## MnZrGe (space group #139), under uniaxial strain of +1.5% in the [001] direction
GGA-PBEsol results
total energy per atom referenced to zero strain: 2.197 meV/atom
uniaxial tensile stress (negative in compression): 3.106 GPa

## Al3GaBP5 (space group Cm), +2% uniaxial strain along [001], other dimensions held
GGA-PBEsol results
hole eff. mass (directional harmonic avg.): 0.290 m_0
total energy per atom referenced to zero strain: 3.415 meV/atom
uniaxial tensile stress (negative in compression): 3.006 GPa

## V$_2$ErTl$_3$O$_8$ (space group #164)
r²SCAN results
remark: doubtful
hole eff. mass (directional harmonic avg.): 1.139 m_0

## AlSrBa$_2$O (space group #123), at the lattice parameters of Ba$_2$SrInO
DFT-LDA results
D(E) averaged from about 0.2 eV below to about 0.2 eV above E$_F$: 0.695 states/eV per atom
VRH shear modulus G: 24.30 GPa
Young's modulus (Voigt–Reuss–Hill average): 60.88 GPa
C11: 72.22 GPa
C12: 16.53 GPa
C13: 30.16 GPa